Computed values

Calculations on the reaction [C6H5S]* + MoO2Cl2 → Cl* + [C6H5S]MoO2Cl at a full inhibitor layer of benzenethiol (bound by PhSH + NH2* → C6H5S* + NH3; 3.4 per nm²) on amorphous Si3N4 with 4.3 NH2 and 4.3 NH per 100 Å² of surface (1.16 nm² periodic slab, gas held at 10 Pa) with transition-state theory on rev-vdW-DF2//r2SCAN+rVV10 (remark: not checked against measurements; its edge-sharing tetrahedra may be unusually reactive; one patch of a glass that a learned potential made; the slab has a lower form; with estimated vibrations) yield a log10(k/s⁻¹) from the adsorbed state at 400 °C of 0.8.
Calculations on Ta(NMe2)5 adsorbed on amorphous InGaZnO4 with 6.9 OH per nm² (molecularly adsorbed at 0.86 per nm²) with r2SCAN+rVV10 (remark: one small patch, and a learned potential made the glass; the surface is metastable, as it has a lower form; at best metastable, as a reacted form is lower in r2SCAN+rVV10) yield a shortest adsorbate–surface Ta–O distance of 2.11 Å, a shortest adsorbate–surface N–Ga distance of 2.04 Å, a min. d(H···N), H-bond with surface O-H as the donor of 1.98 Å, a largest-magnitude change in Ta-N bond length on adsorption (signed) of 0.305 Å, a largest-magnitude change in C-N bond length on adsorption (signed) of 0.028 Å and a largest-magnitude change in C-H bond length on adsorption (signed) of -0.011 Å.
With HSE06 ΔSCF, we obtain for an O atom (bonded to 2 Si at 1.64 to 1.65 Å with an angle of 127°; 6.1 Å into the amorphous SiO2 from the interface) in a stack of nitrided SiO2 on Si0.75Ge0.25(110) strained to Si (remark: atoms' shifts narrowly missed their lab check; one small model of the interface) an O 1s binding energy shift relative to the average inside the amorphous SiO2 of 0.05 eV.
With r2SCAN + Boltzmann transport with electron-phonon scattering, we obtain for PtGa in P213 (remark: this method missed its lab check) a resistivity due to electron-phonon scattering at 295 K of 27.5 μΩ-cm and an EMFP at 295 K (ρλ product / phonon-limited resistivity) of 9.48 nm.
Calculations on an F atom (bonded to Zr of the surface) of reacted HF (split into F (on Zr) and H (on O)) on clean (-111) face of ZrO2 in the monoclinic phase (coverage = 0.75/nm2) with r2SCAN on r2SCAN+rVV10 geometries (remark: other products may be lower) yield a Bader charge on F in the ground state of -0.78 e, a QTAIM charge of F in the presence of the core hole, including the hole's charge of -0.02 e and an increase in the adsorbate's Bader electron population with the core hole (an overestimate of the charge transfer) of 0.24.
With ωB97M-V/SMD//B3LYP-D4, we obtain for the aqueous cleavage of the Si-N bond of SiF-NH at a corner of the cage Si4(NH)6, whose other corners bear H (a cluster model of silicon nitride) by acid hydrolysis with H3O⁺ (associative pathway, 3 additional explicit waters, etchant concentration 1 mol/L) (remark: this method missed its lab check; the change with temperature is unreliable; ωB97M-V's Si-N barriers are far below those from measured etch rates) an overall free-energy barrier ΔG‡ (80 °C, largest climb from the reactants or any earlier minimum) of 24.0 kJ/mol, a log₁₀(k_TST/s⁻¹) per bond (80 °C, [etchant] = 1 M) of 9.3, an overall free-energy barrier ΔG‡ (160 °C, largest climb from the reactants or any earlier minimum) of 39.9 kJ/mol and a log₁₀(k_TST/s⁻¹) per bond (160 °C, [etchant] = 1 M) of 8.1.
With rev-vdW-DF2, we obtain for an ordered monolayer of the phosphonic acid C6H7O3P (R-PO(OH)2 → RPO3H* + H*, R = phenyl, H* on a surface anion) on unmodified HfO2(-111) in the monoclinic phase (molecular coverage 4.58 nm⁻², 2 per periodic cell) (remark: not checked against measurements; a proton has passed between the heads, so the equation gives their average form) an energy of reaction per attached molecule starting from the unfunctionalised substrate and the gas (negative if downhill) of -2.84 eV and a reaction energy per unit area relative to the uncoated surface and gas-phase molecules (negative = favorable) of -13.0 eV/nm².
Calculations on an adsorbate layer of SiH on Mo3Si(110) with Si termination (supercell area of 1.35 nm²) with r2SCAN+rVV10//rev-vdW-DF2 (remark: not checked against measurements) yield an adlayer formation energy per adsorbate at 14.0/nm², with gaseous SiH4 and H2 as reference states of -0.22 eV.
Calculations on HCHO* → CH2* + O* on the Al-terminated Al3Ti(110) surface with rev-vdW-DF2 (remark: not checked against measurements) yield a reaction energy for separately adsorbed reactants and products of -1.77 eV.
With RPBE-D3//r2SCAN+rVV10, we obtain for NH3 adsorbed on hydroxylated rutile SnO2(110), with 4.7 terminal OH and 4.7 bridging OH per nm² (molecularly adsorbed at 0.78 per nm²) (remark: not checked against measurements; depends on the slab's thickness; at best metastable, as a reacted form is lower in r2SCAN+rVV10) an adsorption energy, negative when adsorption is favourable of -0.53 eV.
Calculations on the reaction C5H7O2* + H2 → Hacac + H* at a full inhibitor layer of acetylacetone (enol) (bound by Hacac + OH* → C5H7O2* + H2O; 3.1 per nm²) on amorphous Ta2O5 with 4.7×10¹⁴ OH/cm² (surface cell area 1.27 nm²) with r2SCAN+rVV10 (remark: one patch of a glass that a learned potential made; the slab has a lower form) yield a H–O separation at the saddle point for the bond that forms of 1.27 Å, a H–Ta separation at the saddle point for the bond that forms of 1.98 Å, a H-H distance at the transition state, for a bond that the reaction breaks of 0.92 Å, an O-Ta interatomic distance at the TS geometry (shorter of two bonds broken in the reaction) of 2.05 Å, an oxygen–tantalum distance in the transition state for the longer of the two such bonds broken in the reaction of 3.54 Å and a lower bound for the imaginary normal-mode frequency of the first-order saddle point of 221 cm⁻¹.
With B3LYP-D4/C-PCM, we obtain for the aqueous-phase reaction of HF with the cyclic silicon nitride cluster Si(OH)2NH(SiH2NH)2 that breaks the Si–N bond of Si(OH)2-NH (associative pathway, 3 additional explicit waters, etchant concentration 1 mol/L) (remark: this method missed its lab check; ωB97M-V's Si-N barriers are far below those from measured etch rates) a Gibbs free energy rise ΔG (25 °C, between the two barrier-defining points of ωB97M-V) of 44.7 kJ/mol.
With B2GP-PLYP-D3(BJ)//ωB97X-D3(BJ), we obtain for the gas-phase dissociative ionization e⁻ + WF2(OH) → WF(OH)⁺ + F + 2 e⁻ (remark: not checked against measurements; a ground state's spin is unsure) a thermodynamic threshold energy at 0 K of 12.94 eV.
With transition-state theory on optB88-vdW//r2SCAN+rVV10, we obtain for the reaction O-H* + Hf(NMe2)4 → O-Hf(NMe2)3* + HNMe2 (Hf(NMe2)4 = tetrakis(dimethylamido)hafnium) at a full inhibitor layer of ethanol (bound by EtOH + OH* → C2H5O* + H2O; 3.4 per nm²), less one molecule per cell, on native oxide of molybdenum, modeled as amorphous MoO3 with 4.1 OH per nm² (1.46 nm² periodic slab, gas held at 10 Pa) (remark: not checked against measurements; may be too low, as electrons probably enter the slab's coarsely sampled conduction band; one patch of a glass that a learned potential made; with estimated vibrations) an Arrhenius activation energy for product desorption into the gas phase at 250 °C of 1.00 eV and a log10(k_des/s⁻¹) of the gaseous product at 250 °C of 9.1.
Calculations on Si3Ge (P-4m2) with In on 2.08% of the Ge sites (2.5×10²⁰ cm⁻³) (ordered alloy, periodic array of neutral dopants, at the undoped r2SCAN lattice, no spin-orbit coupling) with TASK on r2SCAN geometries (remark: not checked against measurements) yield a doped-to-undoped band velocity ratio at the Fermi surface, corrected for supercell band folding of 0.95, a band-unfolding weight on the Fermi surface of 83 %, an In character of the band at the Fermi surface of 4.3 % and a projection of the pristine host band onto the atom the dopant replaces, at the Fermi surface of 0.7 %.
Calculations on PtCl2/PtSi(011), Si-terminated, axes b < a < c with rev-vdW-DF2 (remark: this method missed its lab check) yield a surface binding energy of the adsorbate, E_b (negative if bound) of -4.40 eV and a formation energy relative to Pt(s), HCl(g) and H2(g) of -1.61 eV.
Calculations on polar orthorhombic (Pca21) ZrO2 with Sc on 6.25% of the cation sites, compensating vacancies on 1.56% of the O sites and uncompensated vacancies on 1.56% of the O sites (stress-free, one quasi-random Zr30Sc2O62 cell, uniform polarization reversal with oxygen crossing the cation planes, through Pbcm) with PBEsol (remark: not checked against measurements) yield an activation barrier for ferroelectric switching of 131.7 meV per formula unit, an energy difference between the reversed and initial states at fixed dopant positions of 9.9 meV per formula unit and a c-axis spontaneous polarization, half the polarization change on switching of 66.1 μC/cm².
Calculations on the boron interstitial in Au (gold) (most stable configuration on the diffusion path) with PBEsol (remark: this method missed its lab check) yield a relaxation volume of 9.6 Å3.
Calculations on a free-standing fluorite (Fm-3m) CeO2(100) slab with 6 cation layers (no adsorbates) with one-shot HSE06 on r2SCAN+rVV10 orbitals and geometries (remark: not checked against measurements) yield a surface formation energy (mean of both faces) of 1.5 J m⁻² and an energy relative to the bulk cubic (fluorite, Fm-3m) phase of 462.6 meV per cation.
Calculations on the formation of [OH]⁻ and rearranged [CF3CHCF3]⁺ from (CF3)2CHOH(g) by an electron-impact ion-pair process (parent molecule: hexafluoroisopropanol) with PBE0-D3(BJ)//ωB97X-D3(BJ) (remark: not checked against measurements) yield a thermodynamic threshold energy at 0 K of 11.68 eV.
Calculations on the reaction CH3CCHC* → CH2CCHC* + H* on Ni/Si-terminated NiSi(010) (axes b < a < c) with optB88-vdW//rev-vdW-DF2 (remark: the same calculation in rev-vdW-DF2 missed its lab check) yield an activation barrier relative to the adsorbed reactant of 1.04 eV.
Calculations on Zr on Al's site in alpha-AlF3 in R-3c with DD-RSH-CAM (remark: this method missed its lab check on levels) yield a 300 K emission peak width (FWHM) for capture of a VBM hole by the 0 charge state of 0.88 eV.
With r2SCAN on r2SCAN+rVV10 geometries, we obtain for the adsorbed product of the step Si-H* + ZrCl4 → Si-ZrCl3* + HCl on 2×1-reconstructed Si(100) slab with both atoms of every dimer singly H-terminated (coverage = 0.85/nm2) (remark: the product may have lower forms) a ΔE_vac (adsorbate-covered minus adsorbate-free surface) of 0.15 eV.
Calculations on loss of N(CH3)2 from surface-bound AlH2(N(CH3)2), giving AlH2* + N(CH3)2*, on Al/Co-terminated CoAl(110) with r2SCAN+rVV10//rev-vdW-DF2 (remark: the same calculation in rev-vdW-DF2 missed its lab check; the slab's lower magnetic state isn't used) yield an activation barrier relative to the adsorbed reactant of 1.05 eV and a transition-state energy relative to the gas-phase reactant of -3.04 eV.